| compound | case | method | remark | quadrupole coupling C_Q of ²H [MHz] | field-gradient asymmetry η |
|---|---|---|---|---|---|
| low-density amorphous InGaZnO4 (5.24 g/cm³) | H atom (neighbours Ga at 1.63 Å (which has 3 O), Zn at 1.73 Å (3 O); nearest O at 2.66 and 2.72 Å) at an O vacancy holding one H (charge +1; as H on metal; the missing O was bonded to 2 Ga and 1 Zn; nearest metals Ga at 1.7 Å, Zn at 1.8 Å, Ga at 2.8 Å, Zn at 3.4 Å and Ga at 3.7 Å) | HSE06 on r2SCAN geometries | such values missed their lab check, which had only other elements; a learned potential made the glass; the structure isn't a minimum in HSE06; includes a lasting rearrangement of the glass | 0.097 | 0.08 |
| amorphous oxide with a metal composition of In:Ga:Zn = 2:2:1 | H atom (neighbours In at 1.89 Å (which has 5 O), In at 2.00 Å (5 O); nearest O at 2.52 and 2.55 Å) at interstitial H (charge -1; as H on metal; nearest metals In at 1.9 Å, In at 2.0 Å, Zn at 2.5 Å, Ga at 2.7 Å and Zn at 3.1 Å) | r2SCAN | such values missed their lab check, which had only other elements; a learned potential made the glass; usually not the lowest form at this charge; includes a lasting rearrangement of the glass | 0.038 | 0.79 |
| amorphous In-Ga-Zn oxide (In:Ga:Zn = 5:1:3) | H atom (neighbours In at 1.86 Å (which has 4 O), In at 2.08 Å (5 O); nearest O at 2.81 and 2.92 Å) at an O vacancy holding two H (charge 0; as two H on metals; the missing O was bonded to 3 In and 1 Zn; nearest metals In at 1.9 Å, In at 2.5 Å, In at 2.5 Å, Zn at 2.6 Å and In at 3.6 Å) | r2SCAN | such values missed their lab check, which had only other elements; a learned potential made the glass | 0.057 | 0.09 |
| amorphous oxide with a metal composition of In:Ga:Zn = 3:1:2 | H atom (neighbours In at 1.74 Å (which has 4 O); nearest O at 2.53 and 2.82 Å) at interstitial H (charge -1; as H on metal; nearest metals In at 1.7 Å, Ga at 2.9 Å, In at 3.0 Å, In at 3.4 Å and In at 3.4 Å) | LAK on r2SCAN geometries | such values missed their lab check, which had only other elements; a learned potential made the glass; usually not the lowest form at this charge | 0.062 | 0.07 |
| In2O3 in the amorphous phase | H atom (of a hydroxyl; nearest O at 0.996 and 1.78 Å; its O has In at 2.24 Å (which has 6 O), In at 2.26 Å (6 O), In at 2.27 Å (6 O)) at interstitial H (charge -1; as a hydroxyl; nearest metals In at 2.9 Å, In at 2.9 Å, In at 2.9 Å, In at 3.0 Å and In at 3.0 Å) | LAK on r2SCAN geometries | such values missed their lab check, which had only other elements; a learned potential made the glass; it may ionize in a larger cell; metals trap two of the electrons, and in HSE06 such forms are almost never as stable as charge +1; includes a lasting rearrangement of the glass | 0.205 | 0.01 |
| amorphous oxide with a metal composition of In:Ga:Zn = 1:2:1 | H atom (neighbours Ga at 1.67 Å (which has 4 O), Zn at 1.74 Å (4 O); nearest O at 2.39 and 2.41 Å) at interstitial H (charge -1; as H on metal; nearest metals Ga at 1.7 Å, Zn at 1.7 Å, Ga at 2.5 Å, Zn at 2.7 Å and Ga at 3.0 Å) | HSE06 on r2SCAN geometries | such values missed their lab check, which had only other elements; a learned potential made the glass; usually not the lowest form at this charge; includes a lasting rearrangement of the glass | 0.053 | 0.58 |
| amorphous Ga-Zn oxide (Ga:Zn = 2:1) | H atom (of a hydroxyl; nearest O at 0.984 and 1.88 Å; its O has Zn at 1.94 Å (which has 4 O), Zn at 2.03 Å (3 O), Zn at 2.10 Å (4 O)) at interstitial H (charge -1; as a hydroxyl; nearest metals Zn at 2.6 Å, Zn at 2.6 Å, Zn at 2.6 Å, Zn at 2.7 Å and Zn at 2.7 Å) | LAK on r2SCAN geometries | such values missed their lab check, which had only other elements; a learned potential made the glass; metals trap two of the electrons, and in HSE06 such forms are almost never as stable as charge +1; includes a lasting rearrangement of the glass | 0.235 | 0.01 |
| indium gallium oxide (amorphous, 3 In per 1 Ga) | H atom (neighbours Ga at 1.62 Å (which has 3 O), In at 2.01 Å (5 O); nearest O at 2.75 and 2.76 Å) at an O vacancy holding one H (charge +1; as H on metal; the missing O was bonded to 1 In and 2 Ga; nearest metals Ga at 1.7 Å, In at 2.2 Å, Ga at 2.4 Å, Ga at 2.7 Å and Ga at 3.5 Å) | LAK on r2SCAN geometries | such values missed their lab check, which had only other elements; a learned potential made the glass | 0.070 | 0.35 |
| indium gallium oxide (amorphous, 1 In per 5 Ga) | H atom (neighbours Ga at 1.53 Å (which has 4 O); nearest O at 2.53 and 2.62 Å; H at 2.09 Å) at an O vacancy holding two H (charge 0; as two H on metals; the missing O was bonded to 3 Ga; nearest metals Ga at 2.0 Å, Ga at 2.0 Å, Ga at 2.5 Å, Ga at 3.2 Å and Ga at 3.6 Å) | HSE06 on r2SCAN geometries | such values missed their lab check, which had only other elements; a learned potential made the glass | 0.088 | 0.09 |
| amorphous In-Ga-Zn oxide (In:Ga:Zn = 2:3:1) | H atom (neighbours Ga at 1.54 Å (which has 3 O), Ga at 1.92 Å (4 O); nearest O at 2.38 and 2.50 Å) at interstitial H (charge -1; as H on metal; nearest metals Ga at 1.5 Å, Ga at 1.9 Å, Ga at 3.1 Å, Ga at 3.6 Å and In at 3.8 Å) | LAK on r2SCAN geometries | such values missed their lab check, which had only other elements; a learned potential made the glass; usually not the lowest form at this charge; includes a lasting rearrangement of the glass | 0.100 | 0.16 |
| amorphous oxide with a metal composition of In:Ga:Zn = 2:1:3 | H atom (neighbours In at 1.73 Å (which has 5 O); nearest O at 2.32 and 2.42 Å) at interstitial H (charge -1; as H on metal; nearest metals In at 1.7 Å, Ga at 2.6 Å, Zn at 2.7 Å, Ga at 2.8 Å and Zn at 3.1 Å) | HSE06 on r2SCAN geometries | such values missed their lab check, which had only other elements; a learned potential made the glass; usually not the lowest form at this charge; includes a lasting rearrangement of the glass | 0.060 | 0.10 |
| amorphous oxide with a metal composition of In:Ga:Zn = 4:2:3 | H atom (neighbours Ga at 1.56 Å (which has 3 O), Ga at 1.91 Å (3 O); nearest O at 2.48 and 2.50 Å; H at 2.08 Å) at an O vacancy holding two H (charge 0; as two H on metals; the missing O was bonded to 2 In and 2 Ga; nearest metals Ga at 1.7 Å, Ga at 2.2 Å, In at 2.4 Å, In at 2.4 Å and Zn at 3.6 Å) | r2SCAN | such values missed their lab check, which had only other elements; a learned potential made the glass | 0.084 | 0.19 |
| amorphous Ga-Zn oxide (Ga:Zn = 1:5) | H atom (of a hydroxyl; nearest O at 0.970 and 2.76 Å; its O has Zn at 1.98 Å (which has 4 O), Zn at 2.02 Å (4 O), Zn at 2.06 Å (4 O)) at interstitial H (charge -1; as a hydroxyl; nearest metals Zn at 2.5 Å, Zn at 2.5 Å, Zn at 2.6 Å, Zn at 2.6 Å and Zn at 3.1 Å) | HSE06 on r2SCAN geometries | such values missed their lab check, which had only other elements; a learned potential made the glass; metals trap two of the electrons, and in HSE06 such forms are almost never as stable as charge +1; includes a lasting rearrangement of the glass | 0.289 | 0.01 |
| amorphous oxide with a metal composition of In:Ga:Zn = 1:3:6 | H atom (of a hydroxyl; nearest O at 0.979 and 1.92 Å; its O has Zn at 1.94 Å (which has 4 O), Zn at 2.07 Å (3 O), Ga at 2.34 Å (5 O)) at interstitial H (charge -1; as a hydroxyl; nearest metals Zn at 2.4 Å, Zn at 2.5 Å, Ga at 2.8 Å, Ga at 2.9 Å and Zn at 2.9 Å) | HSE06 on r2SCAN geometries | such values missed their lab check, which had only other elements; a learned potential made the glass; it may ionize in a larger cell; metals trap two of the electrons, and in HSE06 such forms are almost never as stable as charge +1 | 0.255 | 0.05 |
| amorphous oxide with a metal composition of In:Ga:Zn = 1:3:2 | H atom (of a hydroxyl; nearest O at 1.046 and 1.43 Å; its O has Ga at 1.86 Å (which has 4 O), Ga at 1.87 Å (4 O)) at interstitial H (charge -1; as a hydroxyl; nearest metals Ga at 2.4 Å, Ga at 2.4 Å, In at 2.6 Å, In at 2.6 Å and Ga at 3.0 Å) | r2SCAN | such values missed their lab check, which had only other elements; a learned potential made the glass; it may ionize in a larger cell; metals trap two of the electrons, and in HSE06 such forms are almost never as stable as charge +1 | 0.106 | 0.12 |
| amorphous In-Ga-Zn oxide (In:Ga:Zn = 5:1:6) | H atom (neighbours Ga at 1.62 Å (which has 3 O), Zn at 1.88 Å (3 O); nearest O at 2.71 and 2.88 Å) at an O vacancy holding one H (charge -1; as H on metal; the missing O was bonded to 1 In, 1 Ga and 1 Zn; nearest metals Ga at 1.8 Å, Zn at 2.1 Å, In at 2.7 Å, In at 3.0 Å and Zn at 3.0 Å) | r2SCAN | such values missed their lab check, which had only other elements; a learned potential made the glass; it may ionize in a larger cell; metals trap two of the electrons, and in HSE06 such forms are almost never as stable as charge +1; includes a lasting rearrangement of the glass | 0.067 | 0.28 |